Calculated properties

According to AM05, an oxygen atom occupying a nitrogen lattice site (site 1 of 3) in NaC4N3 (P-1) (substituted fraction x = 1/18) has a net spin moment of the cell of 1 μB and a largest spin moment on one atom of 0.301 μB.

According to r2SCAN, LaSc3Al8 (P3m1) has a lattice constant a of 5.445 Å and a lattice constant c of 8.956 Å.

According to HSE06, Mo substituting for Ga in chalcopyrite CuGaSe2 (I-42d) (12.5% Mo) has a calculated widest gap near the Fermi level of 0.945 eV, a calculated gap between filled and empty levels of 0.945 eV, a net spin moment of the cell of 1 μB and a largest spin moment on one atom of 0.838 μB. Measurements on undoped CuGaSe2 (chalcopyrite, I-42d) find a band gap of 1.67 eV.

At the HSE06 level, Hg substituting for Ga (site 4 of 6) in Ga3AlN3As (Pm) (1 in 12) shows a density of states within about 0.4 eV of the Fermi level of 0.036 states/eV per atom.

At the HSE12s level, In4Ga3AlSe8 (P-42m) shows a density of states within about 0.4 eV of the Fermi level of 0.099 states/eV per atom.

At the HSE06 level, a (100)-oriented surface of MgLaSn (P4/nmm) (18.4 Å thick) shows a calculated band gap of 0.00 eV.

At the r2SCAN level, an antimony atom occupying an arsenic lattice site in RuAsTe (P-1) (substituted fraction x = 1/12) shows a lattice constant a of 6.351 Å, a lattice constant b of 6.419 Å, a lattice constant c of 6.467 Å, a mean distance from the doped site to its 4 nearest neighbours of 2.607 Å and a change in volume per atom of 1.094 %.

At the LDA level, a (100)-oriented surface of K2CdCl4 (C2/m) (22.9 Å thick) shows an electron affinity of 2.95 eV.

At the HSE06 level, a (110)-oriented surface of Sc4NiCu3 (P4/mmm) (4.5 Å thick) shows a calculated band gap of 0.00 eV.

According to HSE06+D3, a 2D sheet of Li2HfBr6 (P-31m) (1L nanosheet) has a calculated smallest direct gap of 4.665 eV.

According to r2SCAN+D3(BJ), a neutral aluminum antisite on the copper site (next to 4 Al and 8 Pt) in RuPt4Cu2Al (P4/mmm) (32-atom host supercell) has a density of states within about 0.4 eV of the Fermi level of 0.833 states/eV per atom.

According to r2SCAN, a (11-20)-oriented surface of Ru2Ni3Cu2 (R-3m) (6.5 Å thick) has a work function of 4.45 eV.